Q: What does r²SCAN give for rhombohedral AsSnTe₃ (R3m) (wavelength: 633, thickness: 10)?
A: The yellowness b* is -6, the chroma C* is 6, the share of sunlight that a flat surface absorbs is 35 %, the transmittance of daylight through a film 10 nm thick is 10 %, the width of the hyperbolic range of photon energy is 0.00 eV and the contrast of the reflectance between polarisations at 633 nm is 1 points.

Q: What does r²SCAN give for orthorhombic InNb₂S₄ (Imm2) (wavelength: 1240, thickness: 10)?
A: The yellowness b* is -6, the chroma C* is 6, the share of sunlight that a flat surface absorbs is 67 %, the transmittance of daylight through a film 10 nm thick is 44 %, the width of the hyperbolic range of photon energy is 0.26 eV and the contrast of the reflectance between polarisations at 1240 nm is 9 points.

Task: estimate the r²SCAN result for orthorhombic Al₆FeIr₅ (Cmmm) (wavelength: 633, thickness: 10).
Answer: yellowness b* 3, chroma C* 3, share of sunlight that a flat surface absorbs 50 %, transmittance of daylight through a film 10 nm thick 33 %, width of the hyperbolic range of photon energy 0.00 eV and contrast of the reflectance between polarisations at 633 nm 1 points

Q: What does GGA-PBEsol give for NP-LaPdSn (wavelength: 800, thickness: 10)?
A: The yellowness b* is 7, the chroma C* is 7, the share of sunlight that a flat surface absorbs is 48 %, the transmittance of daylight through a film 10 nm thick is 27 %, the width of the hyperbolic range of photon energy is 0.00 eV and the contrast of the reflectance between polarisations at 800 nm is 9 points.

Task: estimate the GGA-PBEsol result for tetragonal Al₂InPd₅ (I4/mmm) (wavelength: 633, thickness: 10).
Answer: yellowness b* 11, chroma C* 10.7, share of sunlight that a flat surface absorbs 35 %, transmittance of daylight through a film 10 nm thick 34 %, width of the hyperbolic range of photon energy 0.00 eV and contrast of the reflectance between polarisations at 633 nm 7 points

Q: What does r²SCAN give for tetragonal BiCaSc (P4/nmm) (wavelength: 633, thickness: 10)?
A: The yellowness b* is -6, the chroma C* is 8, the share of sunlight that a flat surface absorbs is 63 %, the transmittance of daylight through a film 10 nm thick is 45 %, the width of the hyperbolic range of photon energy is 0.03 eV and the contrast of the reflectance between polarisations at 633 nm is 10 points.

Task: estimate the r²SCAN result for monoclinic CoSe₈Ti₄ (C2/m) (wavelength: 633, thickness: 10).
Answer: yellowness b* 6, chroma C* 6, share of sunlight that a flat surface absorbs 60 %, transmittance of daylight through a film 10 nm thick 41 %, width of the hyperbolic range of photon energy 0.00 eV and contrast of the reflectance between polarisations at 633 nm 7 points

Q: What does GGA-PBEsol give for orthorhombic GeS₂Sc₃ (Immm) (wavelength: 633, thickness: 10)?
A: The yellowness b* is 3, the chroma C* is 3, the share of sunlight that a flat surface absorbs is 54 %, the transmittance of daylight through a film 10 nm thick is 32 %, the width of the hyperbolic range of photon energy is 0.00 eV and the contrast of the reflectance between polarisations at 633 nm is 4 points.

Task: estimate the GGA-PBEsol result for Ag7Sn (P-6m2) (wavelength: 633, thickness: 10).
Answer: yellowness b* 5, chroma C* 6, share of sunlight that a flat surface absorbs 20 %, transmittance of daylight through a film 10 nm thick 32 %, width of the hyperbolic range of photon energy 0.00 eV and contrast of the reflectance between polarisations at 633 nm 3 points

Task: estimate the GGA-PBEsol result for orthorhombic SZr₃ (Cmcm) (wavelength: 633, thickness: 10).
Answer: yellowness b* 3, chroma C* 3, share of sunlight that a flat surface absorbs 40 %, transmittance of daylight through a film 10 nm thick 20 %, width of the hyperbolic range of photon energy 0.00 eV and contrast of the reflectance between polarisations at 633 nm 12 points

Task: estimate the GGA-PBEsol result for tetragonal Mo₇Zr (P4/mmm) (wavelength: 633, thickness: 10).
Answer: yellowness b* 3, chroma C* 3, share of sunlight that a flat surface absorbs 31 %, transmittance of daylight through a film 10 nm thick 12 %, width of the hyperbolic range of photon energy 0.00 eV and contrast of the reflectance between polarisations at 633 nm 2 points

Q: What does r²SCAN give for monoclinic Mo₃Ti₅ (C2/m) (wavelength: 555, thickness: 200)?
A: The yellowness b* is 2, the chroma C* is 2, the share of sunlight that a flat surface absorbs is 38 %, the transmittance of daylight through a film 200 nm thick is 0.00 %, the width of the hyperbolic range of photon energy is 0.00 eV and the contrast of the reflectance between polarisations at 555 nm is 2 points.

Task: estimate the GGA-PBEsol result for Sr3Pd2Au3 (Cmcm) (wavelength: 633, thickness: 10).
Answer: yellowness b* 3, chroma C* 3, share of sunlight that a flat surface absorbs 47 %, transmittance of daylight through a film 10 nm thick 37 %, width of the hyperbolic range of photon energy 0.00 eV and contrast of the reflectance between polarisations at 633 nm 2 points

Q: What does r²SCAN give for monoclinic KTa₂Te₄ (C2/m) (wavelength: 1550, thickness: 10)?
A: The yellowness b* is -2, the chroma C* is 2, the share of sunlight that a flat surface absorbs is 66 %, the transmittance of daylight through a film 10 nm thick is 54 %, the width of the hyperbolic range of photon energy is 0.00 eV and the contrast of the reflectance between polarisations at 1550 nm is 49 points.

Q: What does GGA-PBEsol give for orthorhombic CaIrMg₄ (Pmma) (wavelength: 633, thickness: 10)?
A: The yellowness b* is 3, the chroma C* is 6, the share of sunlight that a flat surface absorbs is 33 %, the transmittance of daylight through a film 10 nm thick is 38 %, the width of the hyperbolic range of photon energy is 0.00 eV and the contrast of the reflectance between polarisations at 633 nm is 6 points.

Q: What does r²SCAN give for tetragonal CdPd (P4/mmm) (wavelength: 633, thickness: 10)?
A: The yellowness b* is 5, the chroma C* is 6, the share of sunlight that a flat surface absorbs is 31 %, the transmittance of daylight through a film 10 nm thick is 39 %, the width of the hyperbolic range of photon energy is 0.00 eV and the contrast of the reflectance between polarisations at 633 nm is 19 points.